Computed values

A Zn atom (bonded to 4 O at 1.93 to 2.01 Å) in amorphous oxide of In and Zn in the atomic ratio 2:1 (defect-free, quenched sample 5) was studied in r2SCAN with semicore states (remark: such values missed their lab check; a learned potential made the glass; the sign means little, as η is near 1), where its C_Q(⁶⁷Zn) equals -14.7 MHz.

Within DFT-PBEsol, the Sb solute atom at the (100) surface of cubic Cu in Fm-3m (unreconstructed, with the step along [011], on the vicinal (9 -1 1) surface with terraces 11.4 Å wide, one Sb per 7.6 Å of step, with Sb in place of a step-edge Cu atom) (remark: converged only to about 0.04 eV) is found to have a change in work function (Φ − Φ_clean) of 0.04 eV.

S diffusing interstitially in hexagonal TaN in P-6m2 (at rest S takes a site of N and pushes that atom out, in the fastest direction, within the (001) plane, under 1 bar of S2, as if the solution stayed dilute and no compound formed) was studied in r2SCAN+rVV10 + harmonic transition-state theory on rescaled r2SCAN geometries and vibrations (remark: not checked against measurements; the small cell strains the interstitial, raising its energy; the small cell strains the saddle, raising its energy; a lower path may have been missed), where its log₁₀[Φ/(atoms m⁻¹ s⁻¹)] at 100 °C equals -131.8, its log₁₀[Φ/(atoms m⁻¹ s⁻¹)] at 400 °C equals -65.4 and its log₁₀[Φ/(atoms m⁻¹ s⁻¹)] at 800 °C equals -34.6.

Within harmonic transition-state theory on RPBE//rev-vdW-DF2, Al(N(CH3)2)3Br(a) → Al(N(CH3)2)2Br(a) + N(CH3)2(a) on Al-terminated D0_23-type ZrAl3(110) is found to have a log10(kf/s⁻¹) at 200 °C of 9.5, a log10(kf/s⁻¹) at 300 °C of 10.0, a log10(kf/s⁻¹) at 400 °C of 10.4 and a log10(k_rev/s⁻¹) at 300 °C, per site at unit coverages of -3.3.

Within DFT-r2SCAN, an O atom (bonded to 1 In, 2 Ga and 1 Zn; to 1 In and 2 Ga without the defect; 3.09 Å from the defect) at an O vacancy with one H 2.2 Å away (charge -1; as H on metal; the missing O was bonded to 3 Ga; the metals nearest to the vacant site are Ga at 1.6 Å, Ga at 1.6 Å, Ga at 2.5 Å, Ga at 3.2 Å and Ga at 3.3 Å) in In-Ga-Zn oxide (amorphous, 1:3:2 metal atomic ratio) (remark: not checked against measurements; a learned potential made the glass; metals trap two of the electrons, and in HSE06 such forms are almost never as stable as charge +1; without the cell's charged background, about 0.2 eV higher per unit of positive charge; with the core hole its sign may differ) is found to have an O 1s BE shift (initial state only) vs. mean O BE of the defect-free film of 0.34 eV and a defect-induced initial-state shift in the O 1s binding energy of the same atom of -0.11 eV.

Within LC-ωPBE-D3(BJ)/SMD//B3LYP-D4, the reaction of Si(OH)2(CH3)(OSiH3) with NH2OH in water to give CH4 and Si(OH)2(ONH2)(OSiH3) (undissociated molecules at 1 mol/L in pure water, no explicit solvent) (remark: checked against only a few measurements) is found to have a free energy of reaction ΔGr (T = 25 °C) of -79.9 kJ mol⁻¹.

Within LAK on r2SCAN geometries, an O atom (neighbours In at 2.04 Å (which has 5 O), In at 2.07 Å (5 O), In at 2.28 Å (7 O); 3.88 Å from the defect) at an O vacancy with one H 2.9 Å away (charge -1; as H on metal; the missing O was bonded to 1 In, 1 Ga and 2 Zn; the metals nearest to the vacant site are Ga at 1.7 Å, In at 1.9 Å, Zn at 2.2 Å, Zn at 2.3 Å and In at 3.6 Å) in In-Ga-Zn oxide (amorphous, 3:2:1 metal atomic ratio) (remark: such values missed their lab check; a learned potential made the glass; it may ionize in a larger cell; metals trap two of the electrons, and in HSE06 such forms are almost never as stable as charge +1) is found to have a ¹⁷O quadrupole coupling constant (C_Q) of 5.30 MHz and a quadrupolar asymmetry of 0.39.

Within harmonic transition-state theory on rev-vdW-DF2, the reaction Ni(dmap)* → Ni* + dmap* on Al-terminated Ni2Al3(10-11) (dmap: 1-dimethylamino-2-propoxide) (remark: this method missed its lab check on barriers; an earlier saddle may be higher) is found to have a log10(kf/s⁻¹) at 200 °C of 4.0, a log10(kf/s⁻¹) at 300 °C of 5.5, a log10(kf/s⁻¹) at 400 °C of 6.5 and a log10(k_rev/s⁻¹) at 300 °C, per site at unit coverages of 7.5.

Within DFT-PBEsol, the Σ3 (111) symmetric tilt grain boundary about the [1-10] axis in CsCl-type NiAl, with an interstitial F (1.76 solute atoms per nm²) (remark: not checked against measurements) is found to have a segregation energy at the most favourable site relative to the corresponding bulk NiAl site, negative if bound of -1.50 eV.

A Cl atom (in Cl3Si; bonded to Si) of the adsorbed product of the step SiCl4 → SiCl3* + Cl* on bare W(110) (coverage 0.88 per nm²) was studied in RPBE ΔSCF on r2SCAN+rVV10 geometries (remark: its lab check passed, but had no case like this; the product may have lower forms; a charge-transfer final state, so the main line may lie higher), where its Cl 2p3/2 core-level binding energy relative to EF (calibrated against one experimental peak) equals 199.06 eV.

One impact of a neutral 5 eV F atom on Si(100)-(2×1), with one Cl on each dimer atom (incident along the normal, on a line that passes 1.91 Å from Si 1.2 Å below the top and 0.14 Å from Si 2.5 Å below the top, slab at 0 K, at the moment of the greatest force on the projectile) was studied in r2SCAN+rVV10 on r2SCAN geometries (remark: not checked against measurements; one trajectory, not a mean), where its potential energy relative to the slab at rest and the projectile at infinity equals 2.12 eV.

Within HSE06 on r2SCAN+rVV10 geometries, wurtzite Al0.75Sc0.25N co-doped with Mg (8.33% of cation sites) and Ti (8.33% of cation sites) (stress-free, one quasi-random Al28Sc12Ti4Mg4N48 cell, uniform polarization reversal through the layered hexagonal structure) (remark: not checked against measurements) is found to have an energy barrier for polarization reversal of 56.0 meV per formula unit.

Within TASK on r2SCAN geometries, MgZnO2 (Pmc21) with Ce on 6.25% of the Zn sites (1.3×10²¹ cm⁻³) (ordered alloy, periodic array of neutral dopants, at the undoped r2SCAN lattice, no spin-orbit coupling) (remark: not checked against measurements) is found to have a mean energy of the lowest majority-spin Ce f level in the conduction band (above the valence band edge) of 4.12 eV, a bottom of the lowest majority-spin Ce f level in the conduction band (above the valence band edge) of 4.11 eV, a top of the lowest majority-spin Ce f level in the conduction band (above the valence band edge) of 4.13 eV, a filling of the lowest majority-spin Ce f level in the conduction band of 100 % and a share on Ce of the lowest majority-spin Ce f level in the conduction band of 99 %.

Li_{Zn}–Zn_{Ga} in monoclinic InGaZnO4 in P2/m (Ga and Zn ordered in rows, charge -1, spin 1/2, about C1 symmetry, nucleus: Zn with 4 O at 1.97 to 1.99 Å, 1.97 Å from the atom with the most spin) was studied in PBEsol on HSE06 geometries, where its ⁶⁷Zn quadrupolar coupling constant CQ equals -4.47 MHz and its Voronoi spin population of the atom equals 0.013 electrons.

Y_{Zr}–H_{i} in HfZrO4 in Pc (an ordered alloy, in its lowest form at each charge) was studied in DFT-HSE06 (remark: not checked against measurements), where its lowest principal elastic dipole moment at charge 0 (positive sign: defect expands the lattice) equals 6.5 eV, its middle principal value of the elastic dipole tensor Pij at q = 0 (positive = expands the crystal) equals 11.3 eV and its highest principal component of the elastic dipole tensor, P_max (charge state 0, positive for expansion of the host) equals 12.9 eV.

The reaction O(g) → O(surface) on Si–Co–Si-terminated CoSi2(111) dosed from the pristine state to 8.2 adsorbed O per nm² (1.10 nm² cell) was studied in r2SCAN+rVV10 (remark: not checked against measurements; a rebuilt layer, which a real surface needn't reach), where its avg. reaction energy, zero to current coverage equals -6.71 eV.

Within G0W0@ωB97X-D3(BJ)//ωB97X-D3(BJ), gaseous TaCl4(NC4H8) (name: tetrachloro(pyrrolidino)tantalum) (remark: not checked against measurements) is found to have an ionization energy of occupied level 13, counted from the highest, degenerate levels grouped of 13.6 eV, an ionization energy of occupied level 14, counted from the highest, degenerate levels grouped of 14.1 eV, an ionization energy of occupied level 15, counted from the highest, degenerate levels grouped of 14.4 eV, an ionization energy of occupied level 16, counted from the highest, degenerate levels grouped of 15.1 eV, an ionization energy of occupied level 17, counted from the highest, degenerate levels grouped of 15.6 eV and an ionization energy of occupied level 18, counted from the highest, degenerate levels grouped of 17.4 eV.

An ordered monolayer of the carboxylic acid C13H26O2 (R-COOH → RCOO* + H*, R = dodecyl, H* on a surface anion) on bare rutile TiO2(110) (2.61 molecules per nm², 1 per cell) was studied in rev-vdW-DF2 (remark: this kind of calculation missed its lab check; sensitive to the slab's thickness; such changes were mostly too negative), where its coating-induced work function change Δφ from the vacuum level shift under flat-band conditions equals -1.47 eV.

Within DFT-PBEsol, an isolated Na adatom on the 4H SiC(0001) surface in which each top Si atom carries a single H (remark: the same calculation in r2SCAN+rVV10 missed its lab check on metal adatoms) is found to have an Eb of the adatom relative to the free atom (negative = bound) of -0.394 eV.

Within HSE06 on r2SCAN geometries, Al on Cd's site at the Cd core of the Frank partial of interstitial type in CdTe in F-43m (Burgers vector 1/3⟨111⟩, line along ⟨110⟩, fault plane (111), lowest core structure found, one defect per 18.5 Å of line) (remark: the same calculation in r2SCAN missed its lab check in Si; includes the potential of a charged line, which depends on the cell) is found to have a defect–dislocation interaction energy at defect charge q = +1, with attraction counted as positive of 0.56 eV.

The etch step (*N)2(*NH)SiF + HF(g) → (*N)2SiF2···*NH2 (HF adding across the Si-N back bond (to *NH)) on a-Si3N4 with coverages of 4.3 nm⁻² for F and 4.3 nm⁻² for NH (at the Si that starts bonded to F at 1.59, N at 1.69, N at 1.80 and N at 1.84 Å, 1.16 nm² cell) was studied in r2SCAN+rVV10 (remark: one patch of a glass that a learned potential made; one site of one small amorphous model; the surface is metastable, as it has a lower form), where its calculated gap between the highest occupied and lowest unoccupied levels of the thin slab before reaction, including surface states equals 4.04 eV and its calculated band gap of the thin slab at the transition state, including surface states equals 4.25 eV.

Within r2SCAN+rVV10, the band of the symmetric W-Cl stretch of Cl bonded to Ir and W (one mode per cell) at the reacting site after the step WCl5 → WCl4* + Cl* on Ir(111) with no preadsorbed species (1.0 nm² cell) (remark: not checked against measurements; this method's intensities are noisy here, and weak ones by twofold or more; the product may have lower forms) is found to have an IR intensity per cell from the dynamic dipole normal to the surface of 3.3 km/mol.

Within harmonic transition-state theory on optB88-vdW//rev-vdW-DF2, the reaction TiCl4* → TiCl3* + Cl* on Al-terminated γ-TiAl(110) precovered with 3.7 CH3CH(CH2)CH3 per nm² (1.37 nm² cell) (remark: the same calculation in rev-vdW-DF2 missed its lab check on clean surfaces' barriers; the barrier may be too high, as the path starts above the reactants' lowest state; the surface itself rearranges; the layer rearranges into a higher form than its reference, and a lower one may exist; may include a further rebuilding of the surface; any barrier to entering the layer is left out; may be too fast, as any rise to the separated fragments isn't counted) is found to have a log10 of the reactive uptake coefficient at 300 °C, excluding site blocking by the layer of -0.5.

Within DFT-HSE06, the Ca_{In} defect in bixbyite In2O3 in Ia-3 (on the In site with 6 O neighbours at a mean 2.18 Å, net spin 1 μB at charge 0 and 0 μB at charge -1) (remark: the same atoms are lower as another defect) is found to have a ΔQ in the one-dimensional configuration coordinate diagram (0/-1) of 3.14 amu^½ Å and a largest atom displacement on changing charge state, 0/-1 of 0.23 Å.